DFT results

With PBEsol, we obtain for Al$_2$Co$_3$Ge (Cmmm, no. 65) (constrained to the Co$_3$Ga$_2$Ge lattice) a total magnetic moment per atom of 0.2 μB per atom.
With PBEsol, we obtain for SnLi$_2$RbCsSe$_4$ (P2, no. 3) a speed of sound (shear waves, polycrystal) of 1.440 km/s and a Debye characteristic temperature from elastic data of 153.5 K.
Calculations on In$_3$P$_2$ (P$\bar{3}$m1, no. 164) with SOGGA11 yield a lowest ω$_{opt}$(Γ) (< 0 if imaginary) of 76.64 cm^-1.
Calculations on AgIr$_2$Sc$_3$ (Cmmm, no. 65) with r2SCAN+rVV10 yield a calculated band gap E$_g$ of 0.0 eV.
Calculations on Ti$_2$Ge$_5$C$_7$ (R3m, no. 160) with r2SCAN+D3(BJ)-ATM yield a calculated band gap E$_g$ of 1.0 eV.
Calculations on AuRaOF (P4/nmm, no. 129) with HSE06 yield a calculated band gap E$_g$ of 0.6 eV.
Calculations on PbMgGeO$_4$ (Pmc2$_1$, no. 26) with HSE06 (remark: without LO-TO splitting) yield a top zone-centre optical mode of 592 cm^-1.
With PBEsol, we obtain for TiZr2Ru (I4/mmm) a lowest ω$_{opt}$(Γ) (< 0 if imaginary) of 115.5 cm^-1, a phonon-induced electrical resistivity parallel to the basal plane at 300 K of 24.29 uOhm cm, a c-axis resistivity due to electron-phonon scattering at 300 K of 46.15 uOhm cm, an EPC constant λ of 0.511 and a mean free path l$_e$ of conduction electrons at 300 K of 3.894 nm.